1. a-SiO2, one He atom, at one cell's lowest site, centred 3.05 Å from the nearest atom of the undisturbed glass, closest contact He to O 3.06 Å, at rest: r2SCAN+rVV10 (remark: a learned potential made the glass) helium partial charge from Bader analysis -0.01 e, max. glass-atom displacement 0.01 Å, glass strain energy 0.00 eV
2. *CH2CHC → *CHCHC + *H on NiSi2(111) (Si-terminated): harmonic transition-state theory on rev-vdW-DF2 (remark: this method missed its lab check on barriers) log10 k_fwd (s⁻¹) at 200 °C -0.6, log10 k_fwd (s⁻¹) at 300 °C 1.8, log10 k_fwd (s⁻¹) at 400 °C 3.4, log₁₀(k_−1/s⁻¹), reverse step, per site with θ = 1 for each reacting adsorbate, T = 300 °C 2.3
3. non-crystalline In–Ga–Zn oxide with [In]:[Ga]:[Zn] = 10:1:1, O atom (bonded to 4 In at 2.15 to 2.38 Å), defect-free, quenched sample 2: LAK on r2SCAN geometries (remark: such values missed their lab check; a learned potential made the glass) ¹⁷O quadrupolar coupling constant C_Q 2.57 MHz
4. low-density amorphous InGaZnO4 (4.75 g/cm³), O atom (bonded to 3 In; 3.22 Å from the defect) at interstitial H (charge +1; as a hydroxyl; nearest metals In at 2.8 Å, In at 2.8 Å, Ga at 2.8 Å, In at 2.9 Å and Ga at 2.9 Å): r²SCAN (remark: such values missed their lab check; a learned potential made the glass) ¹⁷O quadrupolar coupling constant C_Q 5.86 MHz, quadrupolar asymmetry 0.19
5. gaseous ZrCpBr3⁻, doublet, anion of: tribromo(cyclopentadienyl)zirconium: ωB97X-D3(BJ) Br-Zr-Cp angle (min.) 111 °, largest Br–Zr–Cp(centroid) angle 125 °
6. Ta2C (P-3m1), Si in solid solution, rich limits set by the pure elements or spontaneous vacancies, ignoring other compounds: optB86b-vdW on r2SCAN geometries (remark: the same calculation in r2SCAN missed its lab check) activation energy for Ta-vacancy-mediated diffusion at equilibrium under Ta-rich conditions, referenced to the most stable site 8.83 eV, activation energy for Ta-vacancy-mediated diffusion at equilibrium under C-rich conditions, referenced to the most stable site 6.99 eV
7. (2×1)-reconstructed Si(100) with OH/H-capped dimers (one of each per dimer), every OH on the same side of the row, etch step (*Si)2(*SiH)Si(OH) + H2O(g) + H2O(g) → (*Si)(*SiH)Si(OH)2 + *SiH + H2O(g) (H2O breaking the Si-Si back bond, with a second H2O as the proton's relay), 1.18 nm² cell: ωB97M-V//r2SCAN+rVV10 (remark: not checked against measurements) co-adsorption energy of both molecules before reaction (negative if bound) -1.21 eV, reaction energy from the separated reactants to the separated products -0.48 eV, energy of the separated products relative to the separated reactants, at the most favourable site found -0.63 eV, energy of the adsorbed product state with respect to the separated reactants -1.04 eV
8. cubic diamond (C), vacancy paired with a B substitutional, charge 0, spin 1/2, about Cs symmetry, nucleus: C with 4 C at 1.53 to 1.55 Å, 2.43 Å from the atom with the most spin, mean of 2 alike: r2SCAN on HSE06 geometries (remark: may be spin-contaminated) N↑ − N↓ in the atom's Voronoi cell 0.032 electrons
9. CF2 adsorbed on the clean GaN(10-10) surface, coverage 1.01 per nm², intact: r2SCAN+rVV10 (remark: a bond of the surface opens) net charge of the adsorbed species by Bader partitioning -0.06 e, vacuum level shift upon adsorption 0.43 eV
10. bixbyite In2O3 (Ia-3), Sn on In's site, on the 8a site with 6 O neighbours at a mean 2.18 Å: r2SCAN with HSE06 band edges (remark: a further charge may be stable; this method missed its lab check) maximum stable charge state 1 e, lowest stable charge state 0.00 e
11. Zr-doped polar orthorhombic HfO2 (Pca2₁) with Zr on 25% of cation sites, stress-free, one quasi-random Hf24Zr8O64 cell, uniform polarization reversal with oxygen crossing the cation planes, through Pbcm: GGA-PBEsol (remark: not checked against measurements) polarization reversal barrier 161.4 meV per formula unit, energy of the switched state referenced to the as-built state, dopants staying on the same sites 0.0 meV per formula unit, Ps along c (ΔP/2) 67.3 μC/cm2
12. zinc-blende GaP (F-43m), Ga-vacancy-assisted migration of Ga-site Si, path: the lowest for long-range travel, charge -2: r²SCAN (remark: not checked against measurements) lowest principal value of the elastic dipole difference, saddle point minus orientation-averaged ground state (positive = expansive) -5.2 eV, intermediate principal value of the saddle-point elastic dipole tensor relative to the orientation-averaged ground state (positive = expansive) -3.4 eV, largest principal value of the saddle-point elastic dipole tensor relative to the orientationally averaged ground-state dipole tensor (positive for lattice expansion) 5.3 eV
13. *C2H2 → *CHC + *H on Mo3Si(110) (Si-terminated): r2SCAN+rVV10//rev-vdW-DF2 (remark: the same calculation in rev-vdW-DF2 missed its lab check) activation energy from the adsorbed reactant 0.88 eV, ETS relative to the gas-phase reactant -1.54 eV
14. Mo (Im-3m), in biaxial tension in (111), equal strains in the plane, free along its normal: GGA-PBEsol (remark: past the first instability in r2SCAN) average in-plane true stress at 6% biaxial strain 22.1 GPa, average in-plane true stress at 8% biaxial strain 27.6 GPa, average in-plane true stress at 10% biaxial strain 32.2 GPa, average in-plane true stress at 12% biaxial strain 35.7 GPa, average in-plane true stress at 14% biaxial strain 38.3 GPa, average in-plane true stress at 16% biaxial strain 39.8 GPa
15. bare monoclinic HfO2(001), surface Hf atom (bonded to 6 O, and to O of the adsorbate; 1.1 Å below the adsorbate-free surface's top heavy atom) beside intact adsorbed EtOH, coverage 0.95 per nm²: r2SCAN+rVV10 (remark: the surface is metastable, as it has a lower form; at best metastable, as a reacted form is lower) smallest bond length d(Hf–O) 1.99 Å, longest Hf-O bond distance 2.64 Å, Hf(surface)-O(adsorbate) bond distance 2.46 Å
16. extra tin atom in CH2-bridged organosilicate glass (SiCOH) with a CH2 bridge fraction of 0.25, charge +2, Fermi level at mid-gap, mean over cells' lowest sites: r²SCAN (remark: not checked against measurements; the glass is a bond-switching model) solution energy relative to bulk Sn 4.16 eV, formation energy with μ_Sn set to the energy of an isolated Sn atom 1.03 eV
17. gaseous NiF(dmap), name: (1-dimethylamino-2-propoxo)fluoronickel: r2SCAN-D4//ωB97X-D3(BJ) (remark: not checked against measurements; the double hybrid and the other functionals disagree) EA_v 0.51 eV
18. diffusion of the Sc vacancy along the coincidence interface of Al3Sc(111) with O-terminated α-quartz SiO2(0001), matched at 3:4 surface cells, rotated by 30°, SiO2 strained by 1.7% and 1.7%: GGA-PBEsol (remark: the same calculation in r2SCAN missed its lab check; an idealized interface; a lower structure may exist) E_segr vs the same defect in bulk Al3Sc (<0 = bound) -1.17 eV
19. adsorbed CO2 on Al-terminated θ-CuAl2(001): detailed balance with unit sticking on RPBE//rev-vdW-DF2 (remark: the same calculation in rev-vdW-DF2 missed its lab check on binding energies) log10 of the desorption rate constant in s⁻¹ at 200 °C 9.5, log10 of the desorption rate constant in s⁻¹ at 300 °C 10.7, log10 of the desorption rate constant in s⁻¹ at 400 °C 11.5
20. gas-phase negative ion formation via e⁻ + FeCl2(CO)2 → FeCl(CO)2⁻ + Cl: B2GP-PLYP-D3(BJ)//ωB97X-D3(BJ) (remark: not checked against measurements) 0 K thermochemical threshold energy 1.47 eV
21. TiAl (P4/mmm), free-standing 0.45 nm diameter [100] nanowire, indices of the four-atom cell, 4 atoms per repeat, as Al2Ti2, 300 K, current along the wire: r²SCAN (remark: not checked against measurements; magnetic here, unlike the bulk, perhaps spuriously) ballistic electrical conductance for a chemical potential shift of -0.2 eV 1.01 G₀, ballistic electrical conductance for a chemical potential shift of -0.1 eV 1.02 G₀, ballistic electrical conductance for a chemical potential shift of +0.1 eV 1.01 G₀, ballistic electrical conductance for a chemical potential shift of +0.2 eV 1.06 G₀
22. pair of (001) TiN electrodes separated by amorphous HfO2 and amorphous SiO2 (stack enriched in O by 1.7 atoms/nm²), Al on Ti's site (in the electrode's outer plane against the amorphous HfO2; nearest its centre are Al at 0.0 Å, O at 1.9 Å and N at 2.0 Å) in a stack: PBEsol on r2SCAN geometries (remark: atoms' shifts narrowly missed their lab check; one small model of the interface) change in Ti 2p binding energy on introducing the defect (initial-state model, 2-atom average for the higher-valued of 2 kinds of site 3.0 Å from the defect centre) 0.10 eV, initial-state Hf 4f binding energy shift due to the defect, for a single atom 3.0 Å from the defect centre 0.06 eV, initial-state Ti 2p binding energy shift due to the defect, for a single atom 3.1 Å from the defect centre -0.02 eV, initial-state Hf 4f binding energy shift due to the defect, for a single atom 3.1 Å from the defect centre 0.01 eV
23. gas-phase dissociative ionization e⁻ + Hf(OMe)4(CO) → Hf(OMe)4⁺ + CO + 2 e⁻: PBE0-D3(BJ)//ωB97X-D3(BJ) (remark: not checked against measurements) 0 K thermochemical threshold energy 9.05 eV
24. amorphous oxide of Ga and Zn in the atomic ratio 5:1, O atom (neighbours Ga at 1.85 Å (which has 4 O), Ga at 1.86 Å (4 O), Ga at 1.92 Å (4 O); 2.78 Å from the defect) at an O vacancy holding one H (charge +1; as H on metal; the missing O was bonded to 2 Ga and 2 Zn; nearest metals Ga at 1.9 Å, Zn at 2.0 Å, Zn at 2.3 Å, Ga at 2.4 Å and Ga at 3.2 Å): HSE06 on r2SCAN geometries (remark: such values missed their lab check; a learned potential made the glass) ¹⁷O quadrupolar coupling constant C_Q 6.13 MHz, quadrupolar asymmetry 0.52